Simulation summary

ZnHfN2 in R-3m / DFT (PBEsol) / static dielectric constant ε0 29.9
Na2Pb2S3 in C2/m / DFT (PBEsol) / static dielectric constant ε0 39.7
MgGa2S2Te2 in P1 / DFT (PBEsol) / static dielectric constant ε0 10.6
Na2AgCl3 in Immm / DFT (PBEsol) / static dielectric constant ε0 8.0
KAg3ZrSe4 in P-43m / DFT (PBEsol) / static dielectric constant ε0 6.6
GaSi2GeC3N in Pm / DFT (PBEsol) / static dielectric constant ε0 11.0
SrAg2S2 in P-3m1 / DFT (PBEsol) (remark: doubtful) / static dielectric constant ε0 15.1
Ir4BiAs3S4 in R3 / DFT (PBEsol) / static dielectric constant ε0 22.1
NaCl-type SrS / DFT (PBEsol) / static dielectric constant ε0 11.5; vs observed: static permittivity = 9.4
Cs3K2NaP3H3 in R3 / DFT (PBEsol) (remark: doubtful) / static dielectric constant ε0 14.4
MgPdO3 in R-3 / DFT (PBEsol) / static dielectric constant ε0 11.2
Mg5ZnGe3O12 in P1 / r2SCAN meta-GGA / static dielectric constant ε0 6.1
ZnGeWO6 in P-31c / DFT (PBEsol) / static dielectric constant ε0 31.1
BaAl4O7 in Pmn21 / DFT (PBEsol) / static dielectric constant ε0 11.3
Cs2InCl5 in I4mm / DFT (PBEsol) / static dielectric constant ε0 7.0
CaHfV2O8 in I-4m2 / DFT (PBEsol) / static dielectric constant ε0 14.4
YRhZn3Cd in R3m / DFT (PBEsol) (remark: doubtful) / static dielectric constant ε0 61.2
Na2AgPO4 in I-42m / DFT (PBEsol) / static dielectric constant ε0 6.0
Ti4N4SO in Cm / DFT (PBEsol) / static dielectric constant ε0 13.3
Rb2KTa3O9 in P3m1 / DFT (PBEsol) / static dielectric constant ε0 214.0
K2NaAu3C6 in C2/m / DFT (PBEsol) / static dielectric constant ε0 9.2
LiSrMgSiN3 in C2/m / DFT (PBEsol) / static dielectric constant ε0 13.3
InGaAl4P2Sb4 in Cm / DFT (PBEsol) (remark: doubtful) / static dielectric constant ε0 14.3
Li2O in Fm-3m / DFT (PBEsol) / static dielectric constant ε0 7.3; vs observed: static permittivity = 6 (at 7-15 GHz, before irradiation, microwave cavity perturbation)